DFT results

[rSCAN] Mg2Be4Se3Te3 in #156, lattice parameters set to Cd2Be4Se3Te3 values (remark: doubtful): average electron effective mass = 0.25 m0
[BEEF-vdW] Hf2OF5 in #71: atomic volume = 17.7 Å³/atom
[SOGGA] LaMnIrP2 in #22 (remark: doubtful: it includes the strain energy of another functional's geometry): heat of formation = -1.05 eV/atom
[PET-OMat-S (machine-learned potential)] TiB12 in Fm-3m, on the lattice of HfB12: compression modulus = 205 GPa
[GLLB-SC] ScGaN2 in P3m1, at 3 GPa: theoretical E_g (direct) = 4.014 eV
[r2SCAN] Sr4SeTe3 in #65: lowest ω_opt(Γ) (< 0 if imaginary) = 53.53 cm-1
[HSE06] Rb2LaReN4 in #82: theoretical E_g (direct) = 2.957 eV
[r2SCAN] LaLuAsBi in #160, biaxial ε_∥ = +1.5%, (0001) plane: N(E) within ~0.2 eV of E_F = 0.109 states/eV per atom, E_strained − E_unstrained = 3.998 meV/atom, avg. in-plane stress (+ = tension) = 1.524 GPa
[PBEsol] chromium antimonate in #65: longitudinal wave velocity of the polycrystalline aggregate = 7.677 km/s, S-wave velocity of the polycrystalline material = 4.185 km/s, Debye characteristic temperature from elastic data = 629.2 K
[PBEsol] Fe7Pt in #123: atomic volume = 11.8 Å³/atom
[HSE06] WNb10 in C2/m: heat of formation = 0.00 eV/atom
[r2SCAN] SnSi6C3Ge4 in Cm, +1.5% uniaxial strain along [100]: theoretical band gap = 0.00 eV
[MACE-MPA-0 (machine-learned potential)] Ti2AlO in #194: atomic volume = 12.9 Å³/atom
[r2SCAN] FeBi2O6 in Pnnm, at 20 GPa: lattice parameter a = 5.362 Å, b-axis length = 4.416 Å, cell parameter along the c axis = 8.824 Å, D_calc = 9.057 g/cc, nearest-neighbor distance averaged over all atoms = 1.908 Å, shortest Bi–neighbor distance in the first coordination shell = 2.096 Å
[PBEsol] La3Sb2Te in P-3m1: lowest ω_opt(Γ) (< 0 if imaginary) = 71.60 cm-1
[optPBE-vdW] Cr4C3O in #65: theoretical band gap = 0.00 eV